## hexafluorobutadiene adsorbed on Si0.5Ge0.5(100)-(2×1), with one Cl on each dimer atom, coverage 0.82 per nm², intact
r2SCAN+rVV10 results
remark: not checked against measurements; one random arrangement of the alloy
adsorption energy (negative if bound): -0.34 eV

## atomic nitrogen adsorbed on the Ge(100)-(2×1) surface with one SH and one H per dimer, all SH groups on the same side of the dimer row, coverage 0.78 per nm²
rev-vdW-DF2//r2SCAN+rVV10 results
remark: not checked against measurements; at best metastable, as a reacted form is lower in r2SCAN+rVV10; a bond of the surface opens
adsorption energy (negative if bound): -3.65 eV
adsorption energy (against half a free N2 molecule): 1.51 eV

## AlH(CH$_3$)$_2$ adsorbed on Al-terminated Al$_3$Ti(110) precovered with 10.0 Cl per nm², 1.4 nm² cell
optB88-vdW//rev-vdW-DF2 results
remark: the same calculation in rev-vdW-DF2 missed its lab check on clean surfaces; the surface itself rearranges; an adsorbed state may be short-lived; the layer has a lower arrangement that the search missed; may include a further rebuilding of the surface
adsorption energy (negative if bound): -1.61 eV

## SiF$_4$ adsorbed on Si-terminated RhSi(011) (MnP type, axes b < a < c) carrying 15.2 preadsorbed Si per nm², 1.58 nm² cell
r2SCAN+rVV10//rev-vdW-DF2 results
remark: the same calculation in rev-vdW-DF2 missed its lab check on clean surfaces
adsorption energy (negative if bound): -0.29 eV
change in adsorption energy from the clean surface (positive if weaker): 0.02 eV

## AlCl3 on Al/Sc-terminated Al3Sc(111) with 8.6 preadsorbed Cl atoms/nm², 1.16 nm² cell
RPBE//rev-vdW-DF2 results
remark: the same calculation in rev-vdW-DF2 missed its lab check on clean surfaces; an adsorbed state may be short-lived
adsorption energy (negative if bound): 0.19 eV

## NbF$_5$ adsorbed on Si-terminated NbSi$_2$(10$\bar{1}$2) precovered with 5.2 I per nm², 1.53 nm² cell
rev-vdW-DF2 results
remark: this method missed its lab check on clean surfaces
adsorption energy (negative if bound): -0.58 eV

## Si$_3$H$_8$ adsorbate on the Si termination of CoSi$_2$(111) with an existing PF$_3$ adlayer (1.8 PF$_3$ nm⁻²), 1.12 nm² cell
rev-vdW-DF2 results
remark: this method missed its lab check on clean surfaces
adsorption energy (negative if bound): -0.61 eV
change in adsorption energy from the clean surface (positive if weaker): -0.09 eV

## MoCl$_5$ adsorbed on the clean In$_{0.5}$Ga$_{0.5}$As(110) surface, coverage 0.69 per nm², intact
rev-vdW-DF2//r2SCAN+rVV10 results
remark: the same calculation in r2SCAN+rVV10 missed its lab check; partly dissociated, with a bond stretched by over 18%; the alloy is an ordered stand-in
adsorption energy (negative if bound): -1.61 eV

## acetic acid adsorbed on GaN(0001), with H on three in four of the top Ga atoms, coverage 0.95 per nm², intact
ωB97M-V//r2SCAN+rVV10 results
remark: not checked against measurements; the slab has an unscreened polarization field; at best metastable, as a reacted form is lower in r2SCAN+rVV10
adsorption energy (negative if bound): -1.66 eV

## SiHMe3 adsorbed on bare Cu2O(111), coverage 0.81 per nm², intact
r2SCAN+rVV10 results
remark: not checked against measurements; at best metastable, as a reacted form is lower in r2SCAN+rVV10
adsorption energy (negative if bound): -1.16 eV

## CH$_3$C-precovered Ir(111) (5.0 CH$_3$C per nm²) with adsorbed Ir(CH$_2$CHCH$_2$)$_3$, 1.61 nm² cell
r2SCAN+rVV10//rev-vdW-DF2 results
remark: the same calculation in rev-vdW-DF2 missed its lab check on clean surfaces
adsorption energy (negative if bound): -0.99 eV

## CuI adsorbed on the Cu-precovered Al-terminated θ-CuAl$_2$(001) surface (21.9 Cu atoms/nm²), 1.46 nm² cell
rev-vdW-DF2 results
remark: this method missed its lab check on clean surfaces; the surface itself rearranges; the layer rearranges into a lower form than its reference; an adsorbed state may be short-lived; it may split as it lands; the layer has a lower arrangement that the search missed; the layer is metastable
adsorption energy (negative if bound): -3.36 eV

## CH$_2$CHCHCH$_2$-precovered Mo(110) (1.8 CH$_2$CHCHCH$_2$ per nm²) with adsorbed (CH$_3$)$_3$CNH$_2$, 1.12 nm² cell
rev-vdW-DF2 results
remark: this method missed its lab check on clean surfaces; the layer has a lower arrangement that the search missed
adsorption energy (negative if bound): -1.15 eV
change in adsorption energy from the clean surface (positive if weaker): 0.19 eV

## HCOOH adsorbed on F-precovered Ru(0001) with 11.8 F atoms per nm², 1.02 nm² cell
r2SCAN+rVV10//rev-vdW-DF2 results
remark: the same calculation in rev-vdW-DF2 missed its lab check on clean surfaces
adsorption energy (negative if bound): -1.48 eV
change in adsorption energy from the clean surface (positive if weaker): -0.46 eV

## CHF$_3$ on Cl-terminated Si(111), all top-layer Si dangling bonds capped by Cl, coverage 0.87 per nm², intact
RPBE-D3//r2SCAN+rVV10 results
remark: not checked against measurements
adsorption energy (negative if bound): -0.13 eV

## adsorption structure of GaCl$_3$ on bare, non-hydroxylated m-HfO$_2$($\bar{1}$11), coverage 0.76 per nm², intact
r2SCAN+rVV10 results
remark: not checked against measurements; counts from the monomer, though the vapour can be largely dimers
adsorption energy (negative if bound): -3.06 eV

## Al(CH3CH(CH2)CH3)2(EtCp) adsorbed on Al-terminated NiAl(100)
r2SCAN+rVV10//rev-vdW-DF2 results
remark: the same calculation in rev-vdW-DF2 missed its lab check; a bond is so stretched that an adsorbate may be little more than its pieces; an adsorbate's ring lies on the surface, and has nearly left its metal; some starts fell apart, so it may be short-lived
adsorption energy (negative if bound): -2.96 eV
formation energy (against Al(s), CH4(g) and H2(g)): 10.59 eV

## Al(CH3)2Cl adsorbed on Al-terminated RuAl(100) precovered with 14.9 Al per nm², 1.07 nm² cell
rev-vdW-DF2 results
remark: this method missed its lab check on clean surfaces; the layer is metastable
adsorption energy (negative if bound): -1.20 eV
change in adsorption energy from the clean surface (positive if weaker): 0.58 eV

## HF adsorbed on Al-terminated D023-ZrAl3(110)
optB88-vdW//rev-vdW-DF2 results
remark: the same calculation in rev-vdW-DF2 missed its lab check; some starts fell apart, so it may be short-lived
adsorption energy (negative if bound): -0.29 eV

## HCl adsorbed on Si-terminated PtSi(011) (axes b < a < c) precovered with 6.3 Cl per nm², 1.58 nm² cell
optB88-vdW//rev-vdW-DF2 results
remark: the same calculation in rev-vdW-DF2 missed its lab check on clean surfaces
adsorption energy (negative if bound): -0.21 eV
change in adsorption energy from the clean surface (positive if weaker): 0.07 eV

## CH2CHCHCH2 adsorbed on Si-terminated hexagonal MoSi2(10-11)
r2SCAN+rVV10//rev-vdW-DF2 results
remark: the same calculation in rev-vdW-DF2 missed its lab check
adsorption energy (negative if bound): -1.77 eV
formation energy (against CH4(g) and H2(g)): 3.57 eV

## trifluoroacetylacetone (enol) adsorbed on bare C54-TiSi2(001), coverage 0.64 per nm², intact
r2SCAN+rVV10 in VASP results
remark: not checked against measurements; the thin slab distorts; the surface is metastable, as it has a lower form
adsorption energy (negative if bound): -3.07 eV

## adsorbed CH$_3$CHCH$_2$ on Al-terminated Ni$_2$Al$_3$(10$\bar{1}$1)
r2SCAN+rVV10//rev-vdW-DF2 results
remark: the same calculation in rev-vdW-DF2 missed its lab check
adsorption energy (negative if bound): -1.66 eV
formation energy (against CH4(g) and H2(g)): 1.51 eV

## MeOH adsorbed on bare diamond(100), with symmetric dimers (2×1), coverage 0.99 per nm², intact
RPBE-D3//r2SCAN+rVV10 results
remark: the same calculation in r2SCAN+rVV10 missed its lab check; at best metastable, as a reacted form is lower in r2SCAN+rVV10
adsorption energy (negative if bound): -0.25 eV